Simulation summary

| formula | space group | theory | atomic volume [Å³/atom] |
|---|---|---|---|
| Zr2Sr2Se3Te3 | Amm2 | PBE | 33 |